Calculated properties

1. TiCu₂ (Cmcm), compare: mixture: RPBE against the same mixture relaxed again RPBE formation energy with respect to the mixture of competing phases 1 meV atom⁻¹
2. Nb₃WSe₈ (Cm), compare: mixture: RPBE against the same mixture relaxed again RPBE formation energy with respect to the mixture of competing phases 3 meV atom⁻¹
3. ZrSi2-type hafnium disilicide, compare: mixture: RPBE against the same mixture relaxed again RPBE formation energy with respect to the mixture of competing phases -4 meV atom⁻¹
4. cubic CaAuBi, compare: mixture: RPBE against the same mixture relaxed again RPBE formation energy with respect to the mixture of competing phases -73 meV atom⁻¹
5. ZrIrZn (Cmcm), compare: mixture: RPBE against the same mixture relaxed again RPBE formation energy with respect to the mixture of competing phases -102 meV atom⁻¹
6. CaIrCu (Imma), compare: mixture: RPBE against the same mixture relaxed again RPBE formation energy with respect to the mixture of competing phases 2 meV atom⁻¹
7. YTa2N4 (Cmcm), compare: mixture: RPBE against the same mixture relaxed again RPBE formation energy with respect to the mixture of competing phases -56 meV atom⁻¹
8. Zr4CN3 (R-3m), compare: mixture: RPBE against the same mixture relaxed again RPBE formation energy with respect to the mixture of competing phases 11 meV atom⁻¹
9. Ba3Ge5 (Cmcm), compare: mixture: RPBE against the same mixture relaxed again RPBE formation energy with respect to the mixture of competing phases 11 meV atom⁻¹
10. SrCoGa₄ (Pmma), compare: mixture: RPBE against the same mixture relaxed again RPBE formation energy with respect to the mixture of competing phases 19 meV atom⁻¹
11. pyrochlore-type PbTcO₃, compare: mixture: RPBE against the same mixture relaxed again RPBE formation energy with respect to the mixture of competing phases 44 meV atom⁻¹